DFT results

Within r2SCAN+rVV10, 3R-stacked bilayer MoSe2 (AbA BcB) (under a vertical pressure of 2 GPa, sites lettered from the bottom, anions in capitals) (remark: not checked against measurements) is found to have a vertical distance between the nearest atomic planes of adjacent layers of 3.034 Å, a Δφ (electrostatic potential in vacuum, above minus below) of -74.0 mV, a rigid-layer shear mode frequency of 21.8 1/cm, a rigid-layer breathing mode frequency of 38.7 1/cm, an E_VB(K) − E_(VB−1)(K) of 82 meV and an atom-averaged electrostatic potential of the upper layer minus that of the lower layer of -70.7 mV.
Within LDA, 3R-stacked bilayer WSe2 (AbA BcB) (at +2% biaxial strain, sites lettered from the bottom, anions in capitals) (remark: not checked against measurements) is found to have a vertical distance between the nearest atomic planes of adjacent layers of 3.036 Å, a Δφ (electrostatic potential in vacuum, above minus below) of -77.0 mV, a rigid-layer shear mode frequency of 17.0 1/cm, a rigid-layer breathing mode frequency of 26.4 1/cm, an E_VB(K) − E_(VB−1)(K) of 90 meV and an atom-averaged electrostatic potential of the upper layer minus that of the lower layer of -75.0 mV.
a parallel bilayer of PtSe2 on ZrS2 in AbC AbC stacking (sites lettered from the bottom, anions in capitals, strained to a common lattice) was studied in r2SCAN+rVV10 (remark: not checked against measurements), where its vertical distance between the nearest atomic planes of adjacent layers equals 3.002 Å, its Δφ (electrostatic potential in vacuum, above minus below) equals 8.4 mV, its rigid-layer shear mode frequency equals 18.9 1/cm, its rigid-layer breathing mode frequency equals 32.1 1/cm and its electron transfer from the bottom layer to the top layer equals -0.27 ×10¹² cm⁻².
antiparallel bilayer PtSe2 with AbC AcB stacking (under a vertical pressure of 8 GPa, sites lettered from the bottom, anions in capitals) was studied in optB86b-vdW (remark: not checked against measurements; sensitive to the choice of valence shells), where its vertical distance between the nearest atomic planes of adjacent layers equals 2.308 Å.